DFT results

Ru4Co3 (I4/mmm) | PET-OMat-S (machine-learned potential) | bulk modulus B0 220 GPa
Sn4SO7 (R3) | MACE-MPA-0 (machine-learned potential) | bulk modulus B0 147 GPa
HfZrAg (P4/nmm) | r²SCAN | bulk modulus B0 115 GPa
Al₂PAs (R3̄m), keeping the Ga₂PAs lattice | GFN1-xTB (tight binding) | bulk modulus B0 40 GPa